We ran DFT (LDA) on VNICl3 in P-1 and found that its E_form is -0.93 eV per atom. When CdBeZn2S4 in R3m is calculated with DFT (PBEsol), the E_form is -0.76 eV per atom. When MoPdZn2 in P4/mmm is calculated with DFT (r2SCAN), the E_form is -0.17 eV per atom. When CaCd2K2Te4 in C2/m is calculated with r2SCAN+SOC (remark: doubtful: it includes the strain energy of another functional's geometry), the E_form is -1.12 eV per atom. When BrI3La4Pt4 in Cm is calculated with PET-OMat-S+D3(BJ) (machine-learned potential), the E_form is -1.43 eV per atom. When Ag9Cu in P4/mmm is calculated with hybrid DFT (HSE06), the E_form is 0.02 eV per atom. We ran MACE-MPA-0 (machine-learned potential) on La3AgO6 in P2/m and found that its E_form is -2.80 eV per atom. We ran DFT (r2SCAN) on IrLa2Te in R-3m and found that its E_form is -1.32 eV per atom. We ran r2SCAN+SOC on Ag5AuCa2Ga4 in Immm and found that its E_form is -0.30 eV per atom. We ran DFT (r2SCAN) on PbS4Sn in P21/c and found that its E_form is -0.31 eV per atom. We ran PET-OMat-S+D3(BJ) (machine-learned potential) on CaCdSe2 in R-3m and found that its E_form is -1.27 eV per atom. We ran hybrid DFT (HSE06) on ZrTaAl in Imma and found that its E_form is -0.31 eV per atom. When AgAsMgO4 in Cmcm is calculated with DFT (LDA) (remark: doubtful: it includes the strain energy of another functional's geometry), the E_form is -1.74 eV per atom. We ran SevenNet-l3i5+D3(BJ) (machine-learned potential) on potassium azide in P4/mmm and found that its E_form is -0.28 eV per atom. Measurements on KN3 (I4/mcm) find a formation enthalpy of -0.33 kcal/mol, or -0.00358 eV/atom. When Hf3N4Ta in P-6m2 is calculated with MACE-MPA-0 (machine-learned potential), the E_form is -1.62 eV per atom. When Al2NP in Pmc21 is calculated with DFT (PBEsol), the E_form is -0.87 eV per atom.